Computed values

Q: What does SevenNet-l3i5 (machine-learned potential) give for Ge substituting for N (next to 5 Sc and 1 Y) in YSc2N3 (Cmcm) (1 in 12)?
A: The substitution energy is 4.75 eV.

Q: What does DFT (PBEsol) give for the (100) surface of NiAg2Cu3 (C2/m) (15.9 Å film)?
A: The surface energy γ is 1.49 J m⁻².

Q: What does DFT (PBEsol) give for a neutral Sr interstitial in SrPd2AsP (I4mm) (25-atom cell, from the pure elements)?
A: The energy of formation is 3.52 eV.

Q: What does rev-vdW-DF2 give for a neutral W antisite on the Te site (W(Te)) (site 1 of 3) in trigonal NbWSTe3 (P3m1) (24-atom cell)?
A: The density of states within about 0.4 eV of the Fermi energy is 0.310 states/eV per atom.

Task: estimate the PET-OMat-S (machine-learned potential) result for the (010) facet of monoclinic Pb6SeS5 (C2/m) (6.4 Å film).
Answer: surface energy γ 0.57 J m⁻²

Task: estimate the DFT (PBEsol) result for the (110) facet of chalcopyrite silver indium disulfide (4.1 Å film).
Answer: ionization potential 6.07 eV

Task: estimate the DFT-LDA result for the (001) surface of MoFe2B4 (Immm) (12.5 Å film).
Answer: net spin moment 0.29 μB per atom

Task: estimate the DFT (PBE) result for the (010) surface of β-FeB (Pnma) (7.4 Å film).
Answer: net spin moment 0.62 μB per atom